First-principles data

We ran LDA on Si-doped antipolar orthorhombic Pbca HfO2 with 6.25% of the cation sites occupied by Si (lattice-matched to the polar phase's (001) plane under -2% biaxial strain, own minimum-energy orientation, cation disorder from a single Hf30Si2O64 SQS) (remark: not checked against measurements) and found that its smallest pseudocubic lattice constant is 4.849 Å, its intermediate pseudocubic lattice constant is 5.040 Å and its longest edge of the pseudocubic cell is 5.103 Å. When a single Sr atom on free-standing graphene with a V4 pore formed by removing a C atom together with its three nearest neighbours, 6 rim atoms each capped by one H is calculated with rev-vdW-DF2 on r2SCAN+rVV10 geometries (remark: not checked against measurements; leaving the opening costs more), the ΔE‡ for passage through the sheet, relative to the landing site is 0.90 eV. Measurements on PtIn2 (Fm-3m) find a = 6.36 Å (CaF2 type). When PtIn2 in Fm-3m is calculated with r²SCAN, the cell parameter a is 6.4052 Å. We ran r2SCAN+rVV10 on free-standing monolayer 1H-MoS2 with a 21.8°, S-S-bonded 5-7 tilt boundary and one adsorbed Nb atom (where the adatom comes to rest) and found that its Bader charge on the Nb atom is 1.52 e, its Hirshfeld magnetic moment of Nb is 0.00 μ_B, its total magnetic moment is 1 μ_B, its d_min(Nb–S) is 2.38 Å and its d_min(Nb–Mo) is 2.58 Å. When the 180° domain wall on (010) in polar orthorhombic (Pca21) Hf0.875Zr0.125O2 (with the tetragonal pattern kept and the polar layers in register, one random arrangement of 216 sites) is calculated with r2SCAN+rVV10, the unit-cell edge a of a single domain is 5.236 Å, the lattice constant b (of a single domain) is 5.023 Å and the single-domain lattice constant c is 5.048 Å. We ran RPBE//rev-vdW-DF2 on amidinate ligand loss Al(Me-amd)(C2H5)* → Al(C2H5)* + Me-amd* on mixed Al/Sc-terminated Al3Sc(111) (Me-amd: N,N'-dimethylacetamidinate) (remark: this method puts whole depositions too far uphill) and found that its ΔE_rxn (species adsorbed separately) is 0.36 eV. We ran LDA on t-phase Hf0.5Zr0.5O2 (P42/nmc) with 6.25% Sc (cation-site basis) and 1.56% compensating O vacancies (O-site basis) (lattice-matched to the polar phase's (111) plane under -2% biaxial strain, own minimum-energy orientation, cation disorder from a single Hf15Zr15Sc2O63 SQS) (remark: the same calculation in r2SCAN+rVV10 missed its lab check) and found that its average clamped static dielectric constant is 45.8, its strain-clamped static relative permittivity normal to the film, c axis at about 55° to the normal is 65.8, its lowest principal static dielectric constant at constant strain is 20.4, its intermediate principal clamped static permittivity ε^S is 35.3 and its largest principal static dielectric constant at fixed strain is 81.7. We ran HSE06 on r2SCAN+rVV10 geometries on the polar Pca2₁ phase of ZrO2 with 3.12 cat.% Mg and compensating vacancies on 1.56% of O sites ((001) film, +3% biaxial strain, one Zr31MgO63 SQS, lowest-barrier unconstrained switching path found, 32 f.u.) and found that its theoretical Eg (at the transition state) is 5.17 eV. When CrBa3N3 in P63/m (cell and coordinates from the r²SCAN meta-GGA) is calculated with r2SCAN with spin–orbit coupling (remark: the structure isn't fully relaxed), the areal ballistic conductance for transport normal to the (0001) plane is 0.120 ×10¹⁵ S/m², the areal ballistic conductance for transport normal to the (10-10) plane is 0.0155 ×10¹⁵ S/m², the areal ballistic conductance for transport normal to the (11-20) plane is 0.0153 ×10¹⁵ S/m² and the areal ballistic conductance for transport normal to the (10-11) plane is 0.0963 ×10¹⁵ S/m². We ran HSE06 on an O vacancy in amorphous In-Ga-Zn oxide (In:Ga:Zn = 1:2:1) (mean over 3 sites with 3 Ga around the O site, Fermi level at the conduction band minimum, against ½O2) (remark: a learned potential made the glass; not checked against measurements) and found that its charged-state formation energy (q = +2) is 4.37 eV and its charged-state formation energy (q = 0) is 3.76 eV. When the reaction Mo(CO)6 → Mo(CO)5* + CO* at a full inhibitor layer of acetylacetone (enol) (bound by Hacac → C5H7O2* + ½ H2; 3.3 per nm²) on bare Mo(110) (1.54 nm² cell, gas at 10 Pa) is calculated with transition-state theory on optB88-vdW//r2SCAN+rVV10 (remark: not checked against measurements; a by-product's leaving isn't counted; from a constrained structure, not a true saddle; the product can fall back, so it assumes a further step that takes 1 s; with estimated vibrations), the base-10 logarithm of the per-site net rate in s⁻¹ at 150 °C, assuming no competing reactions is -19.5, the base-10 logarithm of the per-site net rate in s⁻¹ at 250 °C, assuming no competing reactions is -18.7 and the base-10 logarithm of the per-site net rate in s⁻¹ at 350 °C, assuming no competing reactions is -18.1. When a Σ = 11 (77-1)/(-5-57) asymmetrical tilt boundary about the [1-10] axis in f.c.c. copper is calculated with RPBE (remark: not checked against measurements; a lower structure may exist; the work of separation may be too high; may not be converged; may depend on the cell's size), the work of separation of the interface is 2.01 J/m2. We ran ωB97M-V//ωB97X-D3(BJ) on gaseous Zn(OMe)2 (name: dimethoxozinc) and found that its change in cation energy upon geometry optimization from the neutral structure is -0.34 eV. When the nitrogen self-interstitial in beta-Si3N4 (charge state +1, at the N site with 3 Si neighbors at 1.73 Å) is calculated with r²SCAN (remark: such values missed their lab check; the frozen core may make Si's shifts 10 to 20% too large), the initial-state Si 2p core-level binding energy shift relative to the pristine crystal for an atom 1.8 Å from the defect center is 0.67 eV, the initial-state Si 2p core-level binding energy shift relative to the pristine crystal for an atom 1.9 Å from the defect center is 1.07 eV, the initial-state Si 2p core-level binding energy shift relative to the pristine crystal for an atom 2.8 Å from the defect center is 0.75 eV and the Si 2p core-electron binding energy shift ΔCEBE referenced to defect-free bulk (initial-state model, mean of 2 atoms at a distance of 3.2 Å from the defect centre) is 0.66 eV. When an isolated pair of neutral Kr and Re atoms (lowest electronic state found, positive if the Re end is positive) is calculated with scalar-relativistic r2SCAN, the dipole moment function μ(R) at R = 0.8 Å is -1.84 D, the dipole moment function μ(R) at R = 0.9 Å is -1.06 D, the dipole moment function μ(R) at R = 1 Å is -1.47 D, the dipole moment function μ(R) at R = 1.1 Å is -1.12 D, the dipole moment function μ(R) at R = 1.2 Å is -0.72 D and the dipole moment function μ(R) at R = 1.3 Å is -0.56 D. We ran ωB97M-V//ωB97X-D3(BJ) on gaseous TaCl4(StBu) (name: (tert-butanethiolato)tetrachlorotantalum) and found that its S 3p character of the vertically ionized orbital is 74 %, its Cl 3p character of the vertically ionized orbital is 12 %, its Ta 5d character of the vertically ionized orbital is 8 % and its r_rms of the orbital vacated on vertical ionisation is 1.9 Å. When a Zn atom (bonded to 4 O; 2.66 Å from the defect) at interstitial H (charge +1; as a hydroxyl; nearest metals Zn at 2.4 Å, Zn at 2.5 Å, Zn at 2.5 Å, Zn at 2.6 Å and Zn at 2.7 Å) in a-In-Zn-O (cation ratio In:Zn = 1:5) is calculated with r²SCAN (remark: not checked against measurements; a learned potential made the glass; includes a lasting rearrangement of the glass; without the cell's charged background, about 0.2 eV higher per unit of positive charge; with the core hole its sign may differ), the initial-state Zn 1s binding energy relative to the average for zinc in the defect-free film is 0.34 eV and the initial-state Zn 1s core-level binding energy shift relative to the same atom in the defect-free structure is 0.24 eV. We ran binary-encounter-Bethe (BEB) theory on Hartree-Fock orbitals with an ωB97M-V threshold on gaseous SbF2Cl (name: chlorodifluoroantimony) (remark: not checked against measurements) and found that its electron-impact TICS at 100 eV is 7.99 Å², its electron-impact TICS at 200 eV is 6.68 Å², its electron-impact TICS at 500 eV is 4.10 Å² and its electron-impact TICS at 1000 eV is 2.53 Å². We ran PBEsol on rescaled r2SCAN geometries on a freestanding (111) thin film (t = 1.11 nm) of Ir in Fm-3m (thickness: 5 atomic layers, adsorbate: O (ordered, top side only), coverage: 7.8 atoms/nm²) and found that its Fermi-level DOS normalized per conductor atom is 1.14 states/(eV atom). When an additional cadmium atom in the amorphous Al2O3 matrix (EF − E_VBM = Eg/2) is calculated with PBEsol on r2SCAN geometries (remark: not checked against measurements; a learned potential made the glass), the stable charge state q is 2 e. When the reaction TiCp(NH)Cl2* → TiCpNCl2* + H* on N/Ti-terminated TiN(100) is calculated with rev-vdW-DF2 (remark: this method missed its lab check), the intrinsic activation energy of the surface step, from the adsorbed reactant is 1.06 eV. We ran ωB97M-V//ωB97X-D3(BJ) on the exchange reaction GaF3(g) + AlH3(g) → GaHF2(g) + AlH2F(g) (remark: not checked against measurements) and found that its enthalpy of the singlet transition state for step 2 of 2 relative to the separated reactants at 298 K is -185.2 kJ/mol. We ran LC-ωPBE-D3(BJ)/SMD//B3LYP-D4 on the aqueous cleavage of the Ge-Si bond of Ge(SiH3)2(OH)-SiH3 (a cluster model of SiGe) by HF2⁻ (3 further explicit waters, etchant at 1 mol/L, direct path with no adduct) (remark: this method missed its lab check; a structure keeps a stray imaginary mode; ωB97M-V's barriers for Ge and SiGe are far above those from measured etch rates) and found that its Gibbs free energy of activation ΔG‡ at 25 °C for the greatest climb from the reactants or any previously reached minimum is 163.2 kJ/mol and its log10 of the Eyring rate constant per bond (s⁻¹) at 25 °C and 1 M etchant is -15.8. We ran HSE06 on r2SCAN geometries on a Zn atom (bonded to 4 O; 3.58 Å from the defect) at an O vacancy holding one H (charge +1; as H on metal; the missing O was bonded to 1 In, 1 Ga and 1 Zn; nearest metals Ga at 1.5 Å, Zn at 2.4 Å, In at 3.3 Å, Zn at 3.4 Å and Zn at 3.4 Å) in amorphous InGaZnO4 of low density (5.24 g/cm³) (remark: such values missed their lab check; a learned potential made the glass) and found that its ⁶⁷Zn C_Q is -19.8 MHz. When substitutional C on the Si site at the I3 (T2) (0001) stacking fault in Si in P63/mmc (charge state 0) is calculated with r2SCAN (VASP) (remark: not checked against measurements), the ΔE_seg (site adjacent to the fault plane, nearest position, negative = segregation favored) is -0.021 eV, the E_seg at the most stable site near the fault, negative for binding is -0.055 eV and the change in fault energy per 1% of sites, estimated for a dilute random solid solution is 1.5 mJ/m². We ran optB88-vdW//rev-vdW-DF2 on adsorbed Al(CH2CHCH2)Cl on Al/Ni-terminated NiAl(110) (remark: the same calculation in rev-vdW-DF2 missed its lab check) and found that its formation energy w.r.t. Al(s) + CH4(g) + HCl(g) + H2(g) is 0.50 eV. When an In atom (bonded to 6 O; 3.99 Å from the defect) at an O vacancy holding one H (charge +1; as H on metal; the missing O was bonded to 3 In and 1 Zn; nearest metals In at 1.9 Å, In at 2.5 Å, Zn at 2.6 Å, In at 2.7 Å and In at 3.3 Å) in amorphous mixed oxide of indium, gallium and zinc in the atomic proportions 2:1:1 is calculated with r²SCAN (remark: not checked against measurements; a learned potential made the glass; includes a lasting rearrangement of the glass; without the cell's charged background, about 0.2 eV higher per unit of positive charge; with the core hole its sign may differ), the initial-state In 1s binding energy relative to the average for indium in the defect-free film is -0.28 eV and the initial-state In 1s core-level binding energy shift relative to the same atom in the defect-free structure is 0.15 eV. When an indium-for-hafnium substitution adjacent to a carbon-for-oxygen substitution in monoclinic HfO2 (charge 0, at a 3-fold site of O, C1 symmetry, local vibrational mode: the only one, mainly a stretch of O-C) is calculated with PBEsol at r2SCAN's lattice (remark: its lab check passed, but had no case like this), the harm. freq. is 940 cm-1. We ran ωB97M-V//ωB97X-D3(BJ) on gaseous Sn(OtBu)2 (name: bis(tert-butoxo)tin) and found that its Sn 5p weight in the excess-electron MO of the relaxed anion is 88 %, its O 2p weight in the excess-electron MO of the relaxed anion is 7 % and its rms radius of the anion orbital holding the extra electron after geometry relaxation is 2.2 Å. We ran HSE06 on tellurium atom replacing gallium in a free-standing GaTe monolayer (remark: such values missed their lab check) and found that its (-/2-) CTL above the VBM is 2.57 eV, its (-/2-) CTL below the CBM is -0.40 eV and its (-1/-2) charge transition level relative to the vacuum level is -3.16 eV. When an O atom (bonded to 1 In and 3 Zn; 3.29 Å from the defect) at an O vacancy holding two H (charge +2; as one H on metal and a hydroxyl; the missing O was bonded to 1 In and 3 Zn; nearest metals Zn at 1.8 Å, In at 2.0 Å, Zn at 2.4 Å, Zn at 2.4 Å and In at 3.6 Å) in amorphous mixed oxide of indium, gallium and zinc in the atomic proportions 5:1:6 is calculated with LAK on r2SCAN geometries (remark: such values missed their lab check; a learned potential made the glass; includes a lasting rearrangement of the glass), the ¹⁷O QCC (C_Q) is -1.72 MHz. When the initial uptake of MoOCl4 with no inhibitor on bare Mo(110) versus 4H-SiC(0001), with one H on each top Si atom (precursor pressure of 10 Pa) is calculated with transition-state theory on optB88-vdW//r2SCAN+rVV10 (no better than guessing on published processes) (remark: r2SCAN+rVV10 missed its lab check on sticking probabilities; first steps on ideal surfaces, not a film's selectivity; the limits are for a further step that takes 1 s or no time; this approach missed its lab check on selectivity; uptake on Mo(110) may be too high), the lower limit of log10 of the uptake rate on Mo(110) over that on H-terminated SiC (400 °C) is 13.3, the lower limit of log10 of the uptake rate on Mo(110) over that on H-terminated SiC (550 °C) is 11.7, the upper limit of log10 of the uptake rate on Mo(110) over that on H-terminated SiC (400 °C) is 14.9 and the upper limit of log10 of the uptake rate on Mo(110) over that on H-terminated SiC (550 °C) is 15.2.